Calculated properties

F diffusion into the Si-terminated ZrSi2(021) surface, axes c < a < b, the most weakly bound atom of an adsorbed layer of 9.8 F atoms/nm² (6 per cell), with the others left on the surface, from its most stable site up to 2.58 Å deep to that 2.58 to 5.16 Å deep / r2SCAN+rVV10 + harmonic transition-state theory on rescaled rev-vdW-DF2 geometries and vibrations (remark: not checked against measurements; metastable, as a structure with a displaced host atom lies lower; the saddle leads to a state with another adatom moved) / log10 of the rate constant in s⁻¹ (200 °C) 4.4 / log10 of the rate constant in s⁻¹ (300 °C) 5.9 / log10 of the rate constant in s⁻¹ (400 °C) 7.0
outward migration of oxygen at the Si/Ti-terminated (0001) surface of Ti5Si3, 2 O adatoms per cell (4.2 per nm²), the least tightly bound one going from its lowest-energy absorbed state 2.15–4.3 Å deep to the lowest-energy one up to 2.15 Å deep, the rest staying on the surface / BEEF-vdW + harmonic transition-state theory on rescaled rev-vdW-DF2 geometries and vibrations (remark: not checked against measurements; run without spin, though it may be magnetic) / log10 of the rate constant in s⁻¹ (200 °C) -18.1 / log10 of the rate constant in s⁻¹ (300 °C) -12.7 / log10 of the rate constant in s⁻¹ (400 °C) -8.9
La2Si2O7 (amorphous), reaction La-O + CH3OH → La-OCH3 + H-O of one molecule with one La-O bond, one representative bond of length 2.74 Å between the attacked La (bound to 7 O) and the departing O (bound to 4 La, at 94°, 105° and 133° to the bond) / transition-state theory on r2SCAN+rVV10 (remark: not checked against measurements; a learned potential made the glass; other bonds change too; may be several orders of magnitude too high; the search is unsure in glasses with a metal; no tunnelling or back reaction) / log10 of the rate constant in s⁻¹ (once the molecule is beside the bond, 25 °C) 9.0 / log10 of the rate per bond in s⁻¹ (in equilibrium with the gas at 1 bar, 25 °C) -26.3
outward H diffusion at Mo(100), outward hop (≤2.15 Å deep → surface) of the weakest-bound H from a 10.1 nm⁻² layer (8 per cell), most stable site to most stable site, other adatoms kept on the surface, no tunneling correction / RPBE + harmonic transition-state theory on rescaled rev-vdW-DF2 geometries and vibrations (remark: not checked against measurements; the saddle leads to a state with another adatom moved; almost no barrier, so only a formal rate) / log10 of the rate constant in s⁻¹ (200 °C) 13.0 / log10 of the rate constant in s⁻¹ (300 °C) 13.1 / log10 of the rate constant in s⁻¹ (400 °C) 13.1
inward diffusion of N at the Rh(100) surface, the most weakly bound atom of an adsorbed layer of 5.2 N atoms/nm² (3 per cell), with the others left on the surface, from its most stable site on the surface to that up to 2.15 Å deep / BEEF-vdW + harmonic transition-state theory on rescaled rev-vdW-DF2 geometries and vibrations (remark: not checked against measurements) / log10 of the rate constant in s⁻¹ (200 °C) -1.2 / log10 of the rate constant in s⁻¹ (300 °C) 1.2 / log10 of the rate constant in s⁻¹ (400 °C) 2.9
inward diffusion of O at the Si-terminated C49-TiSi2(021) surface, axes a < c < b, the most weakly bound atom of an adsorbed layer of 4.9 O atoms/nm² (4 per cell), with the others left on the surface, from its most stable site up to 2.37 Å deep to that 2.37 to 4.73 Å deep / rev-vdW-DF2 + harmonic transition-state theory (remark: not checked against measurements; the real surface would probably be partly covered by its own adatoms) / log10 of the rate constant in s⁻¹ (200 °C) -5.5 / log10 of the rate constant in s⁻¹ (300 °C) -2.3 / log10 of the rate constant in s⁻¹ (400 °C) 0.0
inward diffusive transport of F at the mixed Ni–Si termination of NiSi(111), cell axes with b < a < c, weakest-bound atom of 10.4 F/nm² adsorbed (8 per cell), the other adatoms kept on the surface, from the most stable surface site into the most stable site within the top 2.15 Å / r2SCAN+rVV10 + harmonic transition-state theory on rescaled rev-vdW-DF2 geometries and vibrations (remark: not checked against measurements; metastable, as a structure with a displaced host atom lies lower; the saddle leads to a state with another adatom moved) / log10 of the rate constant in s⁻¹ (200 °C) -24.9 / log10 of the rate constant in s⁻¹ (300 °C) -18.3 / log10 of the rate constant in s⁻¹ (400 °C) -13.7
outdiffusion of hydrogen at the NiAl(100) surface with Al termination, 1.5 H/nm², subsurface (≤ 2.15 Å deep) → surface, most stable site of each, w/o tunneling / r2SCAN+rVV10 + harmonic transition-state theory on rescaled rev-vdW-DF2 geometries and vibrations (remark: not checked against measurements) / log10 of the rate constant in s⁻¹ (200 °C) 11.8 / log10 of the rate constant in s⁻¹ (300 °C) 12.0 / log10 of the rate constant in s⁻¹ (400 °C) 12.2